1. Cs₆MgGe₆Si₂ (Fmm2, No. 42), temperature: 300, carriers: electrons, doping: 19: r2SCAN meta-GGA mobility of electrons at 300 K by AMSET along the second-best axis 22 cm²/(V s), share of polar phonons in the pure crystal's scattering of electrons at 300 K 98 %, rate at which polar phonons scatter electrons in the pure crystal at 300 K 137.8 per ps, mobility with 10¹⁹ electrons per cm³ at 300 K by AMSET 68 cm²/(V s), conductivity with 10¹⁹ electrons per cm³ at 300 K by AMSET 109 S/cm, peak power factor with electrons at 300 K by AMSET along the best axis 8.0 μW/(cm K²)